When the reaction [C6H6N]* + TiI4 → I* + [C6H6N]TiI3* at a full inhibitor layer of aniline (bound by aniline → C6H6N* + ½ H2; 4.5 per nm²) on bare (100) face of TiN (slab cell with a surface area of 1.78 nm²) is calculated with r²SCAN+rVV10 (remark: not checked against measurements; a product has no bond to the surface, and might desorb; other bonds change too), the adsorbed-product state energy with respect to the isolated reactants is 0.11 eV.